Relaxed structures from a DFT study of Ge on Si's site at the C core of the Frank partial of vacancy type in SiC (P63mc)

They can include metastable forms and reference structures, such as a clean host or a free molecule. Learned potentials proposed many of the starting structures, and made any amorphous part.

The defect in the dipole's cell (C360GeSi359, charge -2), relaxed in r2SCAN:
720
Lattice="15.9459 -19.0004 0.0069 16.0182 19.0004 0.1043 0 0 12.3107" pbc="T T T"
C 21.253 -8.995 0.05
C 14.196 -6.486 0.045
Si 24.798 -8.033 0.066
C 19.481 -6.545 0.062
Si 15.983 -5.927 0.059
Si 21.237 -5.858 0.066
C 16.03 -4.058 0.087
C 21.251 -3.999 0.079
C 10.717 -3.711 0.068
Si 17.796 -3.433 0.088
Si 12.553 -3.336 0.094
Si 22.991 -3.304 0.07
C 17.867 -1.564 0.111
Si 16.132 -0.932 0.129
Si 21.35 -0.898 0.101
C 16.111 0.932 0.148
C 21.238 0.92 0.138
Si 19.525 1.544 0.13
C 8.985 2.865 0.113
C 14.288 3.412 0.142
C 19.487 3.419 0.114
Si 10.731 3.748 0.143
Si 21.257 3.966 0.104
Si 16.031 4.056 0.125
C 10.687 5.607 0.108
Si 7.117 5.751 0.064
C 21.278 5.84 0.092
C 16.008 5.931 0.106
Si 12.457 6.378 0.108
Si 17.773 6.566 0.098
C 7.127 7.657 0.064
C 12.467 8.256 0.091
C 17.767 8.461 0.084
Si 10.66 8.687 0.084
Si 15.992 9.077 0.086
C 10.663 10.567 0.069
C 12.689 -1.51 0.167
Si 10.98 -0.869 0.221
Si 14.383 1.551 0.179
C 11.038 0.92 0.278
Si 9.22 1.023 0.387
Si 6.352 0.23 1.223
C 7.999 -3.321 1.417
Si 4.455 -2.307 1.427
C 4.492 -0.357 1.354
Si 0.787 0.324 1.449
C 16.786 -16.752 1.487
C 18.62 -14.198 1.525
C 13.239 -14.034 1.518
Si 15.032 -13.488 1.524
Si 20.405 -13.515 1.549
C 15.046 -11.567 1.547
C 9.733 -11.1 1.528
Si 13.287 -10.822 1.543
C 7.945 -8.393 1.508
Si 11.515 -8.149 1.543
C 6.165 -5.678 1.481
Si 7.971 -5.23 1.468
C 2.628 -2.903 1.458
C 6.347 2.287 1.479
Si 2.662 2.879 1.478
C 20.402 -11.586 1.574
Si 18.608 -10.993 1.562
C 18.599 -9.095 1.578
C 13.268 -8.928 1.557
C 23.925 -8.745 1.603
Si 16.831 -8.454 1.575
Si 22.119 -8.3 1.594
C 16.844 -6.566 1.595
C 22.117 -6.436 1.604
C 11.522 -6.266 1.557
Si 18.611 -5.932 1.603
Si 13.341 -5.831 1.587
Si 23.865 -5.701 1.605
C 18.645 -4.063 1.622
C 13.4 -3.982 1.627
C 23.842 -3.887 1.609
Si 15.185 -3.416 1.632
Si 20.398 -3.397 1.621
Si 9.819 -3.013 1.606
Si 25.486 -2.951 1.607
C 29.111 -2.932 1.598
C 20.485 -1.544 1.639
Si 24.218 -1.066 1.601
Si 18.731 -0.931 1.65
C 30.902 -0.305 1.579
C 25.291 0.466 1.566
Si 27.187 0.527 1.586
C 27.376 2.523 1.604
Si 29.187 3.025 1.605
Si 8.036 3.309 1.627
C 22.097 3.349 1.643
Si 23.884 3.781 1.612
C 8.028 5.22 1.615
C 23.936 5.641 1.616
C 18.64 5.929 1.638
Si 25.756 5.995 1.622
Si 9.776 6.101 1.64
Si 15.126 6.537 1.643
Si 20.421 6.494 1.63
C 9.797 7.984 1.625
Si 7.982 8.38 1.605
C 15.122 8.424 1.627
C 20.418 8.384 1.619
Si 23.994 8.713 1.619
Si 13.329 8.945 1.627
Si 18.657 9.071 1.62
C 13.318 10.844 1.612
C 18.642 10.973 1.608
Si 11.509 11.308 1.607
Si 22.203 11.408 1.605
Si 16.858 11.632 1.608
C 11.494 13.221 1.601
C 16.841 13.554 1.595
Si 13.214 14.095 1.598
Si 18.638 14.172 1.585
Si 14.969 16.757 1.581
C 15.273 -1.552 1.669
Si 13.549 -0.913 1.702
C 13.559 0.928 1.73
C 18.671 0.929 1.669
Si 22.192 1.48 1.685
Si 16.949 1.561 1.681
C 11.675 3.323 1.693
C 16.889 3.44 1.665
Si 13.408 3.991 1.678
Si 18.644 4.049 1.652
C 13.369 5.843 1.65
C 9.948 -1.18 1.79
Si 11.823 1.508 1.79
C 8.761 -0.07 2.037
C 7.281 -0.562 2.606
Si 7.18 -2.514 2.904
Si 3.563 0.305 2.928
C 14.047 -16.691 3.034
Si 15.872 -16.098 3.032
Si 8.848 -7.856 3.046
C 8.834 -5.954 3.023
Si 5.313 -4.951 3.013
C 5.345 -3.005 2.975
C 1.721 -0.325 2.974
C 3.587 2.238 3.007
Si 5.402 2.91 3.028
C 15.917 -14.171 3.059
Si 17.712 -13.554 3.068
Si 12.383 -13.298 3.061
C 17.719 -11.635 3.095
C 12.388 -11.381 3.078
Si 15.943 -10.968 3.09
Si 21.265 -10.881 3.121
Si 10.637 -10.574 3.069
C 15.937 -9.072 3.108
C 21.253 -8.995 3.127
C 10.602 -8.679 3.076
Si 14.179 -8.365 3.101
Si 19.474 -8.43 3.123
Si 24.798 -8.033 3.144
C 14.197 -6.487 3.123
C 19.481 -6.545 3.14
C 24.8 -6.166 3.144
Si 15.984 -5.927 3.137
Si 21.237 -5.858 3.144
Si 10.662 -5.574 3.095
Si 26.518 -5.25 3.146
C 10.71 -3.709 3.139
Si 22.991 -3.304 3.148
C 26.49 -3.326 3.145
Si 28.157 -2.322 3.136
C 23.15 -1.419 3.147
C 28.081 -0.27 3.126
Si 29.96 0.353 3.123
Si 24.453 1.26 3.095
C 24.712 3.1 3.145
Si 26.542 3.317 3.147
C 5.383 4.874 3.08
Si 7.117 5.75 3.141
C 7.127 7.656 3.141
C 10.663 10.567 3.147
C 21.304 10.842 3.146
C 15.974 10.981 3.149
Si 14.173 11.556 3.148
Si 19.539 11.582 3.144
C 14.147 13.496 3.138
C 19.529 13.504 3.127
Si 15.927 14.189 3.132
C 15.904 16.117 3.119
Si 17.726 16.75 3.101
C 16.032 -4.058 3.165
C 21.251 -3.999 3.157
Si 17.797 -3.433 3.166
Si 12.551 -3.336 3.169
C 17.868 -1.564 3.189
C 12.688 -1.51 3.244
Si 16.132 -0.932 3.206
Si 21.35 -0.898 3.178
C 16.111 0.932 3.225
C 21.238 0.92 3.216
Si 19.526 1.544 3.208
C 8.985 2.866 3.191
C 14.288 3.412 3.22
C 19.487 3.419 3.191
Si 10.731 3.748 3.221
Si 21.256 3.966 3.181
Si 16.031 4.056 3.203
C 26.609 5.251 3.16
C 10.687 5.607 3.186
C 21.277 5.84 3.169
C 16.008 5.931 3.184
Si 23.078 6.315 3.157
Si 12.457 6.378 3.186
Si 17.774 6.566 3.175
C 23.077 8.197 3.157
C 12.467 8.256 3.169
C 17.768 8.462 3.162
Si 10.66 8.687 3.162
Si 21.323 8.946 3.156
Si 15.992 9.077 3.163
Si 10.978 -0.869 3.299
Si 14.383 1.551 3.256
C 11.037 0.92 3.355
Si 9.219 1.024 3.465
Si 6.352 0.23 4.3
C 4.491 -0.357 4.431
Si 7.971 -5.229 4.542
C 7.999 -3.32 4.478
C 2.627 -2.903 4.535
Si 4.455 -2.307 4.504
Si 0.786 0.323 4.526
C 16.785 -16.752 4.564
C 18.619 -14.198 4.603
C 13.239 -14.034 4.596
Si 15.032 -13.488 4.602
Si 20.405 -13.514 4.625
C 15.046 -11.567 4.625
C 9.733 -11.1 4.606
Si 18.608 -10.993 4.64
Si 13.287 -10.822 4.62
C 13.268 -8.928 4.634
C 7.945 -8.392 4.584
Si 11.515 -8.149 4.62
C 11.522 -6.266 4.633
C 6.165 -5.678 4.559
C 25.291 0.466 4.645
C 6.347 2.288 4.557
Si 2.662 2.879 4.555
C 20.402 -11.585 4.651
C 18.599 -9.094 4.656
C 23.925 -8.745 4.68
Si 16.831 -8.454 4.652
Si 22.119 -8.3 4.671
C 16.844 -6.566 4.673
C 22.117 -6.436 4.682
Si 18.611 -5.932 4.681
Si 13.341 -5.831 4.663
Si 23.865 -5.701 4.683
C 18.645 -4.063 4.701
C 13.4 -3.982 4.702
C 23.842 -3.887 4.686
Si 15.185 -3.415 4.708
Si 20.398 -3.397 4.699
Si 9.818 -3.012 4.68
Si 25.486 -2.951 4.685
C 29.111 -2.932 4.674
C 15.273 -1.552 4.746
C 20.485 -1.544 4.717
Si 24.217 -1.066 4.679
Si 18.731 -0.931 4.728
C 30.901 -0.305 4.656
Si 27.187 0.527 4.664
C 18.671 0.929 4.747
C 27.376 2.523 4.682
Si 29.187 3.025 4.682
Si 8.036 3.311 4.705
C 22.097 3.349 4.72
C 16.889 3.44 4.742
Si 23.884 3.781 4.69
Si 18.644 4.049 4.73
C 8.028 5.221 4.692
C 23.936 5.641 4.694
C 13.369 5.843 4.728
C 18.64 5.929 4.715
Si 25.756 5.995 4.7
Si 9.777 6.101 4.717
Si 15.126 6.537 4.72
Si 20.421 6.494 4.707
C 9.797 7.984 4.703
Si 7.982 8.379 4.682
C 15.122 8.424 4.705
C 20.418 8.384 4.697
Si 23.994 8.713 4.696
Si 13.329 8.945 4.705
Si 18.657 9.071 4.698
C 13.318 10.844 4.689
C 18.642 10.973 4.685
Si 11.509 11.308 4.685
Si 22.203 11.408 4.683
Si 16.858 11.632 4.685
C 11.494 13.221 4.678
C 16.841 13.554 4.672
Si 13.214 14.095 4.675
Si 18.637 14.171 4.663
Si 14.969 16.757 4.658
Si 13.548 -0.913 4.779
C 13.559 0.928 4.806
Si 22.193 1.48 4.763
Si 16.948 1.561 4.759
C 11.675 3.323 4.77
Si 13.408 3.992 4.755
C 9.947 -1.179 4.868
Si 11.824 1.508 4.867
C 8.761 -0.067 5.115
C 7.28 -0.561 5.684
Si 7.182 -2.516 5.969
Si 3.56 0.305 6.004
C 14.047 -16.691 6.112
Si 15.872 -16.099 6.11
C 15.917 -14.171 6.136
Si 17.713 -13.554 6.146
Si 12.383 -13.298 6.139
Si 10.638 -10.574 6.147
Si 8.849 -7.857 6.122
C 8.836 -5.958 6.096
Si 5.312 -4.952 6.091
C 5.345 -3.005 6.053
C 1.719 -0.325 6.051
C 3.586 2.239 6.084
Si 5.399 2.916 6.103
C 17.719 -11.635 6.173
C 12.388 -11.381 6.156
Si 15.943 -10.968 6.168
Si 21.265 -10.881 6.198
C 15.937 -9.072 6.185
C 21.253 -8.995 6.205
C 10.603 -8.679 6.153
Si 14.179 -8.364 6.179
Si 19.474 -8.43 6.2
Si 24.798 -8.033 6.222
C 14.196 -6.486 6.201
C 19.481 -6.545 6.218
C 24.8 -6.166 6.222
Si 15.983 -5.927 6.215
Si 21.237 -5.858 6.222
Si 10.663 -5.574 6.171
Si 26.518 -5.25 6.223
C 16.03 -4.058 6.243
C 21.251 -3.998 6.235
C 10.717 -3.709 6.211
Si 17.796 -3.433 6.243
Si 12.553 -3.335 6.244
Si 22.991 -3.304 6.226
C 26.49 -3.326 6.222
Si 28.158 -2.322 6.214
C 23.149 -1.419 6.225
C 28.081 -0.27 6.203
Si 29.96 0.353 6.2
Si 24.452 1.261 6.173
C 24.712 3.1 6.222
Si 26.542 3.317 6.225
C 5.382 4.877 6.156
C 26.609 5.251 6.237
Si 7.117 5.751 6.218
C 21.278 5.84 6.247
Si 23.078 6.315 6.235
C 7.127 7.657 6.218
C 23.077 8.198 6.235
C 12.467 8.256 6.247
C 17.767 8.461 6.239
Si 10.66 8.687 6.24
Si 21.323 8.946 6.234
Si 15.992 9.077 6.24
C 10.663 10.567 6.224
C 21.304 10.842 6.224
C 15.973 10.981 6.227
Si 14.173 11.556 6.226
Si 19.539 11.581 6.222
C 14.146 13.495 6.215
C 19.528 13.504 6.205
Si 15.926 14.188 6.209
C 15.902 16.116 6.195
Si 17.721 16.75 6.176
C 17.867 -1.563 6.266
C 12.688 -1.509 6.321
Si 16.132 -0.932 6.284
Si 21.35 -0.898 6.256
C 16.11 0.932 6.303
C 21.238 0.92 6.293
Si 19.525 1.544 6.285
Si 14.382 1.551 6.333
C 8.986 2.868 6.268
C 14.288 3.412 6.297
C 19.487 3.419 6.269
Si 10.731 3.749 6.298
Si 21.257 3.966 6.259
Si 16.031 4.056 6.281
C 10.687 5.608 6.263
C 16.008 5.931 6.261
Si 12.458 6.378 6.263
Si 17.773 6.566 6.253
Si 10.978 -0.868 6.376
C 11.04 0.921 6.431
Si 9.223 1.029 6.542
Si 6.338 0.251 7.366
C 8.024 -3.34 7.512
C 4.488 -0.358 7.508
C 16.786 -16.752 7.642
C 6.164 -5.677 7.637
Si 7.972 -5.235 7.614
C 2.618 -2.904 7.609
Si 4.44 -2.311 7.577
Si 0.786 0.323 7.605
C 6.342 2.297 7.629
Si 2.662 2.879 7.633
C 18.62 -14.198 7.68
C 13.239 -14.034 7.674
Si 15.032 -13.488 7.68
Si 20.405 -13.514 7.704
C 15.046 -11.567 7.702
C 20.402 -11.586 7.729
C 9.733 -11.099 7.683
Si 18.608 -10.993 7.718
Si 13.287 -10.822 7.698
C 18.599 -9.095 7.734
C 13.268 -8.928 7.712
Si 16.83 -8.454 7.73
C 7.945 -8.391 7.662
Si 22.119 -8.3 7.749
Si 11.514 -8.149 7.697
C 11.52 -6.265 7.711
Si 13.34 -5.831 7.741
Si 9.826 -3.012 7.749
C 30.901 -0.306 7.734
C 25.291 0.466 7.722
Si 27.187 0.526 7.742
C 16.839 13.553 7.749
Si 18.634 14.169 7.74
Si 14.969 16.757 7.736
C 23.925 -8.745 7.758
C 16.844 -6.566 7.751
C 22.117 -6.436 7.759
Si 18.611 -5.932 7.758
Si 23.865 -5.701 7.761
C 18.645 -4.063 7.778
C 13.398 -3.982 7.78
C 23.842 -3.887 7.764
Si 15.184 -3.415 7.786
Si 20.398 -3.397 7.777
Si 25.487 -2.951 7.762
C 29.111 -2.933 7.752
C 15.273 -1.552 7.823
C 20.484 -1.544 7.794
Si 24.218 -1.066 7.756
Si 18.731 -0.931 7.805
C 18.671 0.929 7.825
Si 22.192 1.48 7.841
Si 16.948 1.561 7.836
C 27.376 2.523 7.76
Si 29.187 3.025 7.76
Si 8.035 3.312 7.781
C 11.674 3.324 7.848
C 22.097 3.349 7.798
C 16.889 3.44 7.82
Si 23.884 3.781 7.767
Si 13.408 3.992 7.833
Si 18.644 4.049 7.808
C 8.028 5.221 7.769
C 23.936 5.641 7.771
C 13.369 5.843 7.805
C 18.64 5.929 7.793
Si 25.756 5.996 7.778
Si 9.777 6.102 7.795
Si 15.126 6.537 7.798
Si 20.421 6.494 7.785
C 9.797 7.984 7.78
Si 7.982 8.38 7.76
C 15.122 8.424 7.783
C 20.418 8.384 7.774
Si 23.994 8.714 7.774
Si 13.329 8.945 7.782
Si 18.657 9.07 7.775
C 13.318 10.844 7.767
C 18.64 10.971 7.762
Si 11.509 11.308 7.762
Si 22.202 11.408 7.761
Si 16.857 11.631 7.763
C 11.494 13.221 7.756
Si 13.214 14.095 7.753
C 9.943 -1.175 7.947
Si 13.549 -0.913 7.856
C 13.56 0.928 7.884
Si 11.825 1.509 7.945
C 8.766 -0.044 8.187
C 7.283 -0.477 8.761
C 5.283 -3.026 9.131
Ge 7.183 -2.491 9.069
C 1.721 -0.325 9.13
Si 3.563 0.306 9.084
C 14.048 -16.691 9.19
Si 15.872 -16.099 9.188
C 15.917 -14.171 9.214
Si 17.713 -13.555 9.224
Si 12.383 -13.298 9.216
C 12.388 -11.381 9.233
Si 15.943 -10.968 9.246
Si 10.637 -10.573 9.225
C 10.602 -8.678 9.231
Si 8.847 -7.855 9.201
C 8.832 -5.952 9.178
Si 10.661 -5.573 9.249
Si 5.301 -4.96 9.168
C 3.587 2.239 9.163
Si 5.4 2.913 9.183
C 5.383 4.875 9.235
C 17.719 -11.635 9.25
Si 21.265 -10.881 9.276
C 15.937 -9.072 9.263
C 21.253 -8.995 9.283
Si 14.179 -8.364 9.257
Si 19.474 -8.43 9.278
Si 24.798 -8.033 9.299
C 14.196 -6.486 9.278
C 19.481 -6.545 9.295
C 24.8 -6.166 9.3
Si 15.983 -5.927 9.292
Si 21.237 -5.858 9.3
Si 26.518 -5.25 9.301
C 16.03 -4.058 9.32
C 21.251 -3.999 9.312
C 10.708 -3.707 9.293
Si 17.796 -3.433 9.321
Si 12.549 -3.335 9.323
Si 22.991 -3.304 9.303
C 26.49 -3.326 9.3
Si 28.158 -2.322 9.292
C 17.867 -1.564 9.344
C 23.15 -1.419 9.302
Si 21.35 -0.898 9.334
C 28.081 -0.27 9.281
Si 29.96 0.353 9.278
Si 24.453 1.26 9.251
C 8.984 2.869 9.347
C 24.712 3.1 9.3
Si 26.542 3.318 9.303
C 19.487 3.419 9.347
Si 21.257 3.966 9.337
C 26.609 5.251 9.315
C 10.687 5.608 9.341
Si 7.117 5.75 9.297
C 21.278 5.84 9.325
C 16.008 5.931 9.339
Si 23.078 6.315 9.313
Si 12.458 6.378 9.341
Si 17.773 6.566 9.331
C 7.128 7.657 9.296
C 23.077 8.198 9.312
C 12.467 8.256 9.324
C 17.767 8.461 9.317
Si 10.66 8.687 9.317
Si 21.322 8.945 9.311
Si 15.992 9.077 9.318
C 10.663 10.567 9.302
C 21.302 10.841 9.301
C 15.973 10.981 9.305
Si 14.173 11.556 9.304
Si 19.535 11.578 9.299
C 14.146 13.495 9.293
C 19.52 13.496 9.283
Si 15.926 14.188 9.287
C 15.902 16.116 9.274
Si 17.722 16.75 9.256
C 12.688 -1.509 9.398
Si 16.132 -0.932 9.361
C 16.11 0.932 9.38
C 21.238 0.92 9.371
Si 19.525 1.544 9.363
Si 14.383 1.551 9.411
C 14.288 3.412 9.375
Si 10.731 3.749 9.376
Si 16.031 4.056 9.358
Si 10.978 -0.868 9.454
C 11.042 0.921 9.511
Si 9.226 1.031 9.623
Si 6.356 0.25 10.459
C 4.495 -0.355 10.586
C 16.786 -16.752 10.72
C 7.945 -8.391 10.741
C 6.163 -5.679 10.713
Si 7.973 -5.242 10.709
C 8.024 -3.35 10.702
C 2.619 -2.903 10.695
Si 4.442 -2.308 10.664
Si 0.787 0.323 10.683
C 6.346 2.294 10.715
Si 2.662 2.879 10.712
C 18.62 -14.198 10.758
C 13.239 -14.034 10.751
Si 15.032 -13.488 10.757
Si 20.406 -13.515 10.782
C 15.046 -11.567 10.78
C 20.402 -11.586 10.807
C 9.733 -11.099 10.761
Si 18.608 -10.993 10.795
Si 13.287 -10.822 10.775
C 18.599 -9.095 10.811
C 13.267 -8.928 10.789
C 23.925 -8.745 10.836
Si 16.83 -8.454 10.808
Si 22.119 -8.3 10.827
Si 11.514 -8.149 10.775
C 16.844 -6.566 10.828
C 22.117 -6.436 10.837
C 11.52 -6.265 10.789
Si 18.611 -5.932 10.836
Si 13.34 -5.831 10.819
Si 23.865 -5.701 10.838
C 23.842 -3.887 10.842
Si 9.831 -3.016 10.848
Si 25.487 -2.951 10.84
C 29.111 -2.933 10.83
Si 24.217 -1.066 10.834
C 30.902 -0.306 10.812
C 25.291 0.466 10.8
Si 27.187 0.527 10.819
C 27.376 2.523 10.837
Si 29.187 3.025 10.838
Si 23.884 3.781 10.845
C 8.028 5.222 10.848
C 23.936 5.641 10.849
Si 7.982 8.379 10.838
C 13.318 10.844 10.845
C 18.64 10.971 10.842
Si 11.509 11.308 10.84
Si 22.201 11.407 10.838
Si 16.857 11.631 10.841
C 11.494 13.221 10.834
C 16.839 13.554 10.828
Si 13.214 14.095 10.831
Si 18.634 14.17 10.819
Si 14.969 16.757 10.814
C 18.645 -4.063 10.856
C 13.397 -3.982 10.858
Si 15.183 -3.415 10.864
Si 20.398 -3.397 10.855
C 15.273 -1.552 10.901
C 20.484 -1.544 10.872
Si 13.549 -0.914 10.934
Si 18.731 -0.931 10.883
C 18.671 0.929 10.902
Si 22.193 1.48 10.918
Si 16.948 1.561 10.914
Si 8.035 3.312 10.862
C 11.675 3.323 10.926
C 22.097 3.349 10.876
C 16.889 3.44 10.898
Si 13.408 3.992 10.911
Si 18.644 4.049 10.885
C 13.369 5.843 10.883
C 18.64 5.929 10.871
Si 25.756 5.995 10.855
Si 9.777 6.101 10.873
Si 15.126 6.537 10.876
Si 20.421 6.494 10.863
C 9.797 7.984 10.858
C 15.122 8.424 10.86
C 20.418 8.384 10.852
Si 23.994 8.714 10.852
Si 13.329 8.945 10.86
Si 18.657 9.07 10.854
C 9.952 -1.181 11.022
C 13.56 0.928 10.963
Si 11.826 1.509 11.024
C 8.766 -0.072 11.269
C 7.284 -0.563 11.833
Si 5.312 -4.952 12.246
C 5.346 -3.005 12.208
Si 7.183 -2.516 12.152
C 1.721 -0.325 12.208
Si 3.564 0.306 12.161
C 3.587 2.239 12.241
C 14.047 -16.691 12.267
Si 15.872 -16.099 12.265
C 15.917 -14.171 12.292
Si 17.713 -13.555 12.301
Si 12.383 -13.298 12.294
C 17.719 -11.635 12.328
C 12.388 -11.381 12.311
Si 15.943 -10.968 12.323
Si 10.638 -10.574 12.302
C 15.937 -9.072 12.341
C 10.603 -8.679 12.309
Si 14.179 -8.365 12.334
Si 8.848 -7.859 12.281
C 8.836 -5.96 12.261
Si 10.663 -5.575 12.33
Si 24.452 1.261 12.328
Si 5.401 2.913 12.263
C 5.383 4.875 12.314
Si 17.721 16.75 12.336
Si 21.265 -10.881 12.354
Si 19.474 -8.43 12.356
C 24.8 -6.166 12.377
Si 26.518 -5.25 12.379
C 26.49 -3.326 12.378
Si 28.158 -2.322 12.369
C 23.149 -1.419 12.38
C 28.081 -0.27 12.359
Si 29.96 0.353 12.356
C 24.711 3.1 12.377
Si 26.542 3.317 12.38
C 26.609 5.251 12.393
Si 23.078 6.315 12.39
C 23.077 8.198 12.39
Si 21.323 8.946 12.389
C 21.304 10.841 12.379
C 15.973 10.981 12.383
Si 14.173 11.556 12.382
Si 19.539 11.581 12.377
C 14.146 13.495 12.371
C 19.528 13.504 12.36
Si 15.926 14.189 12.366
C 15.902 16.117 12.353
